DFT results

ordered Hf₀.₈Ti₀.₂C [I4/m] | MACE-MPA-0 (machine-learned potential) | elastic constant C44: 188.2 GPa | Poisson's ratio (Hill average): 0.207 | longitudinal speed of sound in a polycrystal: 6.890 km/s | transverse speed of sound in a polycrystal: 4.190 km/s | elastic Debye temperature: 598.7 K
TiMoC [R3m] | r2SCAN+SOC | density of states within about 0.4 eV of the Fermi level: 0.689 states/eV per atom
Zr₃Rh₂NiGa₃ [P-62m], (10-10) slab, 12.3 Å thick | r2SCAN meta-GGA | surface energy: 2.08 J/m²
La₅CS₄ [I4/m], (110) slab, 6.4 Å thick | vdW-DF2 | density of states within about 0.2 eV of the Fermi level: 0.795 states/eV per atom
Ca₂RhIn₃ [P6₃/mmc], (10-10) slab, 5.1 Å thick | r2SCAN meta-GGA | surface energy: 0.79 J/m²
Mg₂InN [R-3m], neutral vacancy on the In sublattice, 28-atom supercell | r2SCAN meta-GGA | density of states within about 0.4 eV of the Fermi level: 0.244 states/eV per atom
B₅N₃P₂ [R3m], neutral P-on-B antisite (site 3 of 5), 40-atom supercell | GGA-PBEsol | density of states within about 0.4 eV of the Fermi level: 0.112 states/eV per atom
tau4-FeAl₃Si₂ [Pbcn], Mn incorporated on the Fe sublattice, on 1 of 4 sublattice sites | r2SCAN meta-GGA | lattice constant a: 6.049 Å | lattice constant b: 6.057 Å | lattice constant c: 9.367 Å | mean distance from the doped site to its 10 nearest neighbours: 2.462 Å | change in volume per atom: 0.568 %
M'-YTaO₄, Mo incorporated on the Ta sublattice, on 1 of 4 sublattice sites | DFT-LDA (remark: doubtful: it includes the strain energy of another functional's geometry) | substitution energy: 3.98 eV
SrPtAl₂Si [I4mm], (100) slab, 10.5 Å thick | PET-OMAD-S (machine-learned potential) | surface energy: 1.14 J/m²
BaSn₃ [P6₃/mmc], (0001) slab, 5.4 Å thick | r2SCAN meta-GGA (remark: doubtful) | density of states within about 0.2 eV of the Fermi level: 0.655 states/eV per atom
CaB₂N₄H₁₆ [C2/m] | r2SCAN+D3(BJ) | lattice constant a: 9.782 Å | lattice constant b: 8.531 Å | lattice constant c: 4.566 Å
Ga2I3 [P21/c] | GGA-PBEsol | shortest distance between two atoms: 2.402 Å
Mn2Co3Al [Cmmm], (100) surface, 7.9 Å film | r2SCAN meta-GGA | surface energy: 2.42 J/m²
Cd₆Se₅Te [P31m], (10-10) slab, 6.5 Å thick | HSE06 hybrid DFT | electron affinity: 3.67 eV
Gd₂Co₂B₃C [P1] | HSE06 hybrid DFT | largest spin moment on one atom: 7.027 μB
Sr₃IrN₃ [P6₃/m], O incorporated on the N sublattice, on 1 of 12 sublattice sites | HISS (remark: doubtful: the cell isn't fully relaxed) | density of states within about 0.4 eV of the Fermi level: 0.142 states/eV per atom
PtGaSi, (101) surface slab, approximately 10 Å thick, indexed in the unit cell of the ordered structure | MS-PBEl | work function: 4.72 eV
AuAsTe [C2/m], (001) slab, 11.8 Å thick | GGA-PBEsol | surface energy: 0.46 J/m²
hexagonal Ti₅Si₃, Cr incorporated on the Ti sublattice (15-fold site), on 1 of 20 sublattice sites | PET-OMat-S (machine-learned potential) | substitution energy: 1.30 eV
EuCa₂Sn₄ [Immm] | HSE06 hybrid DFT | theoretical band gap: 0.00 eV
In8P3As5 [P3m1] | MS1 | theoretical widest gap near the Fermi level: 0.218 eV | theoretical gap between filled and empty levels: 0.218 eV
Ba₂P [Fd-3m], (001) slab, 13.1 Å thick | GGA-PBEsol | surface energy: 0.32 J/m²
SrMoO4 [Cmcm] | HSE06 hybrid DFT | lattice constant a: 7.687 Å | lattice constant b: 6.846 Å | lattice constant c: 7.683 Å | density: 4.067 g/cm³ | mean distance to the nearest neighbour: 1.880 Å | shortest distance between two atoms: 1.754 Å [lab value: SrMoO4 (I41/a): density = 4.662 g/cm³ (298 K)]
YU3Bi4 [Pm-3m] | PBEsol+SOC | density of states within about 0.4 eV of the Fermi level: 2.190 states/eV per atom | largest spin moment on one atom: 2.049 μB | largest orbital moment on one atom, in size: 3.562 μB | energy of mixing from UBi and YBi in the Fm-3m structure: 2.353 meV/atom
Ga3AlP3As [Pm], neutral Ga-on-P antisite (next to 2 Al and 2 Ga), 32-atom cell, from the pure elements | DFT-LDA (remark: doubtful: it includes the strain energy of another functional's geometry) | defect formation energy: 2.94 eV
ScSeS [C2/m], neutral Sc-on-Se antisite, pure-element reservoirs, 36-atom supercell | HSE06 hybrid DFT (remark: doubtful: it includes the strain energy of another functional's geometry) | defect formation energy: -0.96 eV
YPd₇ [Fm-3m], neutral interstitial H atom, palladium-rich, 32 atoms/cell | r2SCAN+SOC (remark: doubtful: it includes the strain energy of another functional's geometry) | defect formation energy: -0.27 eV
Bi8Te3SeS2 [Pm] | rev-vdW-DF2 | volume: 31.9 Å³ per atom
Hf₂TiNbSi₈ [Pm], Ta incorporated on the Hf sublattice (site 1 of 2), on 1 of 4 sublattice sites | r2SCAN+SOC (remark: doubtful: it includes the strain energy of another functional's geometry) | substitution energy: 0.94 eV
IrNi₅ [Amm2], (010) slab, 7.6 Å thick | HSE06 hybrid DFT (remark: doubtful: it includes the strain energy of another functional's geometry) | surface energy: 1.91 J/m²
Ti₄AuInC₂ [P-6m2] | PET-OMat-S (machine-learned potential) | elastic constant C44: 59.88 GPa | Poisson's ratio (Hill average): 0.268 | longitudinal speed of sound in a polycrystal: 5.611 km/s | transverse speed of sound in a polycrystal: 3.161 km/s | elastic Debye temperature: 428.1 K